Calculated properties

Formula; Symmetry; Case; Functional; Remark; Substitution energy [eV]
tetragonal B₂Fe₅Si; I4/mcm; Be atom occupying a Si lattice site, 1 in 4; r2SCAN+rVV10; doubtful: it includes the strain energy of another functional's geometry; 0.36
orthorhombic As₂Ga₄NP; Pmm2; Sb atom occupying a P lattice site, 1 in 4; HSE06; -; 0.84
rhombohedral ordered In₀.₂Al₀.₈P₀.₆Sb₀.₄; R3m; Ga atom occupying an In lattice site, 1 in 4; r2SCAN+SOC; -; -0.08
Zr2TiSn; P4/mmm; Hf substituting for Zr, 1 in 16; r2SCAN+SOC; doubtful: it includes the strain energy of another functional's geometry; 0.18
Ga7P3Sb4; Cm; Cd substituting for Ga (site 1 of 7), 1 in 21; LDA; doubtful: it includes the strain energy of another functional's geometry; 0.82
rhombohedral Ca₃MgPd₈; R3m; Ti atom occupying a Ca lattice site (next to 3 Ca, 1 Mg and 12 Pd), 1 in 12; PBEsol; -; 1.56
monoclinic AlAs₃GaIn; C2; Bi atom occupying an As lattice site (next to 1 Al, 1 Ga and 2 In), 1 in 18; r2SCAN; -; 1.34
PtTe; R-3m; P substituting for Pt, 1 in 14; rVV10; doubtful; 1.21